DFT results

CuBF4 (space group I-4)
functional: DFT-r2SCAN
density: 3.36 g/cm³
energy above competing phases: 103 meV/atom
cohesive energy: 4.60 eV/atom

Pd29NiCs2S4 (space group P1)
functional: DFT-r2SCAN
density: 8.92 g/cm³
cohesive energy: 3.96 eV/atom
states at Fermi level: 1.032 per eV per atom

CdMgCu2Ag2Si2Te8 (space group P1)
functional: r²SCAN+rVV10
density: 5.55 g/cm³
energy above competing phases: 14 meV/atom
cohesive energy: 3.22 eV/atom

Zr3Te2 (space group I4/mmm)
functional: DFT-r2SCAN
density: 6.61 g/cm³
energy above competing phases: 29 meV/atom
cohesive energy: 5.17 eV/atom
states at Fermi level: 0.37 per eV per atom